{"compound": "AgAuMgPd", "space_group": "Pmmm", "method": "hybrid DFT (HSE06)", "S-wave velocity of the polycrystalline material [km/s]": 2.074, "elastic Debye temperature θD [K]": 271.2}